Computed values

formula & space group & system & lab value & functional & remark & mean electron effective mass [electron masses] \\
\hline
Sb4S3Se3 & - & sheet, +2% biaxial strain in its plane & - & GGA-PBEsol & - & 0.14 \\
trigonal AlAsSiS & P3m1 & ε_biax = -0.5% in the (0001) plane & - & optB88-vdW & - & 0.56 \\
monoclinic ordered Cd0.5Hg0.25Mg0.25Te & Cm & - & - & SCAN+rVV10 & - & 0.06 \\
triclinic C9H5N & P-1 & P = 1 GPa & - & AK13 & doubtful & 4.91 \\
14H-SiC & P3m1 & - & SiC (phase not stated): electron mass = 0.6 m_e & GFN1-xTB (tight binding) & - & 0.64 \\
orthorhombic cadmium fluoride CdF2 & Pnma & under biaxial strain of +3% in the (010) plane, other dimensions fixed & unstrained CdF2 (Fm-3m): electron mass = 0.4 m_e & BEEF-vdW & - & 0.37 \\
tetragonal strontium copper oxide SrCu2O2 & I4_1/amd & ε_biax = +1.5% in the (100) plane & - & r²SCAN & - & 1.29 \\
tetragonal barium strontium lutetium oxide BaSr2Lu2O6 & I4/mmm & at the lattice parameters of BaSr2Sc2O6 & - & LDA & - & 1.03 \\
monoclinic C4H9PO4S & Pc & +2% [001] uniaxial strain & - & rVV10 & doubtful & 2.20 \\
monoclinic ordered In0.6Al0.3Ga0.1P & Pm & under biaxial strain of -4.5% in the (100) plane, other dimensions fixed & - & r²SCAN & - & 0.37 \\
Ca4TiN4 & P-1 & -3% uniaxial strain along [001], other dimensions held & - & GGA-PBEsol & - & 0.52 \\
Rb2ZnH4 & I4/mmm & - & - & HSE & - & 0.35 \\
monoclinic CH3F & P2_1/c & P = 2 GPa & - & LDA & doubtful: the cells may differ in a second way, such as a distortion that only some of them made, so their differences needn't come from the stated change & 1.02 \\
montroydite (HgO) & Pnma & - & - & LDA & doubtful: it relaxed to a cell whose proportions differ from the given one's by over 8% & 0.70 \\
C16H8Se3 & P212121 & on the lattice of C16H8S3 & - & r2SCAN+rVV10 & - & 2.54 \\
monoclinic CH7N7O4 & Pc & - & - & HISS & - & 5.88 \\
sanmartinite (WZnO4) & - & - & - & GGA-PBEsol & - & 1.37 \\
SrPb2SnTe3S & Pm & -2% uniaxial strain along [100] & - & GGA-PBEsol & doubtful & 0.20 \\
rhombohedral ordered Sc0.4Al0.4Ga0.2N & R-3m & - & - & r²SCAN & - & 0.50 \\
CdCN2 & R-3m & -2.4% biaxial strain in the (0001) plane & - & r²SCAN & - & 0.71 \\
triclinic C14H4S12 & P-1 & under biaxial strain of +2.4% in the (010) plane, other dimensions fixed & - & r2SCAN+D3(BJ) & - & 2.63 \\
monoclinic lead titanium oxide Pb2Ti3O8 & C2/m & - & - & GGA-PBEsol & - & 1.28 \\
MgZrCoIn & F-43m & - & - & optB86b-vdW & - & 1.23 \\
rhombohedral Al3B4N7 & R3m & -0.5% [11-20] uniaxial strain & - & r²SCAN & doubtful & 0.42 \\
cubic SiH4 & I-43m & under biaxial strain of -2.4% in the (111) plane, other dimensions fixed & - & r2SCAN+rVV10 & doubtful & 0.78 \\
monoclinic cesium thallium indium chloride CsTlIn2Cl4 & P2/m & - & - & LDA & doubtful & 0.41 \\
Bi12HfO20 & I23 & +3.6% biaxial strain in the (001) plane, other dimensions held & - & r²SCAN & - & 0.61 \\
tetragonal lithium cadmium gallium sulfide LiCd2GaS4 & I-4 & ε_biax = +3% in the (001) plane & - & HSE & - & 0.23 \\
monoclinic cesium antimonide CsSb & P2_1/c & - & - & revTPSS & - & 0.45 \\
AuCl3 & P21/c & +1% biaxial strain in the (001) plane & - & LDA & - & 1.80 \\
Cs2PbCl2At2 & I4/mmm & - & - & LDA & - & 0.32 \\
HfTiO4 & P4/nmm & - & - & HLE17 & - & 1.75 \\